Computed values

When the reaction H(surface) + 1/2 F2(g) → F(surface) + 1/2 H2(g) on diamond(111), with one H on each top C atom, after replacing 9.1 H per nm² by F (cell area 0.88 nm²) is calculated with rev-vdW-DF2//r2SCAN+rVV10 (remark: r2SCAN+rVV10 missed its lab check on metals), the mean reaction energy (from zero up to this coverage) is -1.91 eV.

When the reaction HCl(g) → Cl(surface) + 1/2 H2(g) on Cl-covered Ru(10-10) at a coverage of 13.1 Cl atoms/nm², starting from the clean surface (cell area 0.92 nm²) is calculated with RPBE//r2SCAN+rVV10 (remark: r2SCAN+rVV10 missed its lab check; a rebuilt layer, which a real surface needn't reach; r2SCAN+rVV10's magnetism here may be an artefact), the mean reaction energy (from zero up to this coverage) is -0.36 eV.

We ran rev-vdW-DF2//r2SCAN+rVV10 on the reaction 1/2 F2(g) → F(surface) on F-covered Ag(100) at a coverage of 18.1 F atoms/nm², starting from the clean surface (cell area 1.33 nm²) (remark: r2SCAN+rVV10 missed its lab check; a rebuilt layer, which a real surface needn't reach) and found that its mean reaction energy (from zero up to this coverage) is -2.29 eV and its mean reaction energy (from 12.0 per nm² up to this coverage) is -2.19 eV.

When the reaction O(surface) + 2 HF(g) → 2 F(surface) + H2O(g) on bare tetragonal SrTiO3(001), SrO-ended, after 9.9 O per nm² were each replaced by 2 F (cell area 1.21 nm²) is calculated with rev-vdW-DF2//r2SCAN+rVV10 (remark: not checked against measurements; a rebuilt layer, which a real surface needn't reach), the mean reaction energy (from zero up to this coverage) is -2.17 eV and the mean reaction energy (from 7.4 per nm² up to this coverage) is -1.80 eV.